DFT results

- hydroxylated α-Al₂O₃(0001) slab carrying 15.3 bridging OH groups per square nanometer of surface, Al atom (in CH3Al; bonded to C, and to 3 O of the surface) of the adsorbed product of the step O-H* + O-AlMe2* → (O)2AlMe* + CH4 (earlier: AlMe3 monomer binds at O-H and loses Me as CH4), adsorbed at an areal density of 0.73/nm²: r²SCAN ΔSCF on r²SCAN+rVV10 geometries (remark: its lab check passed, but had no case like this; its calibration, in a metal, may not carry over; the product may have lower forms) core-level Al 2p3/2 binding energy (from the vacuum level of the adsorbate-free surface, calibrated to one measured line) 77.39 eV